First-principles data

Compound  Space group  Case  Functional  Result
VCr2Pt8  Immm, no. 71  (001) surface plane, 11.5 Å thick film  vdW-DF2  density of states within about 0.2 eV of the Fermi level 0.941 states/eV per atom; spin polarisation near the Fermi level 25.27 %; largest spin moment on one atom 2.926 μB
Sc3NiZn2  Cmmm  -  N12  density of states within about 0.2 eV of the Fermi level 0.747 states/eV per atom
Y3Sc2  R-3m, no. 166  (11-20) surface plane, 6.8 Å thick film  r2SCAN+SOC  density of states within about 0.2 eV of the Fermi level 2.082 states/eV per atom
CoPtNi3Al3  P4mm  (110) surface, 8.0 Å film  r²SCAN  density of states within about 0.2 eV of the Fermi level 0.644 states/eV per atom
Pt3Ag2  I4/mmm, no. 139  (001) surface plane, 10.1 Å thick film  LDA  density of states within about 0.2 eV of the Fermi level 1.242 states/eV per atom
CrRu2  P63/mmc, no. 194  (10-10) surface plane, 14.2 Å thick film  GGA-PBEsol  density of states within about 0.2 eV of the Fermi level 0.823 states/eV per atom; spin polarisation near the Fermi level 14.37 %; largest spin moment on one atom 2.111 μB
Ge3Si2C  P3m1, no. 156  (11-20) surface plane, 5.5 Å thick film  r²SCAN  density of states within about 0.2 eV of the Fermi level 0.256 states/eV per atom
ZrFeSb  P63mc  -  GGA-PBEsol  density of states within about 0.2 eV of the Fermi level 0.718 states/eV per atom; spin polarisation near the Fermi level -84.62 %; largest spin moment on one atom 1.039 μB